{"compound": "LiCuZnHfS4", "space_group": "P222", "method": "HSE06 hybrid DFT", "longest Li bond length in the first coordination shell [Å]": 2.401}